1. low quartz (SiO2), Ga_Si–Cu_i center, in its lowest form at each charge: HSE06 (remark: not checked against measurements) lowest principal elastic dipole moment at charge 0 (positive sign: defect expands the lattice) 2.1 eV, intermediate eigenvalue of the elastic dipole tensor in charge state 0 (positive for lattice expansion) 3.4 eV, elastic dipole tensor, max. principal value (q = 0, > 0 for expansion) 7.1 eV
2. alpha-Al2O3 (R-3c), interstitial Ta, in its lowest form at each charge: r2SCAN (remark: the same atoms are lower as another defect; a doubtful state; the supercell may bias an open shell's anisotropy; not checked against measurements) lowest principal value of the force dipole tensor at defect charge q = +4, Fermi level at the top of the valence band (positive when it dilates the crystal) 27.1 eV, intermediate principal value of the force dipole tensor (elastic dipole, positive for dilation of the crystal) in the +4 charge state, EF at the valence band top 27.1 eV, P1 in the +4 charge state for EF = Ev (elastic dipole principal values ordered P1 ≥ P2 ≥ P3, positive for dilatation of the crystal) 67.3 eV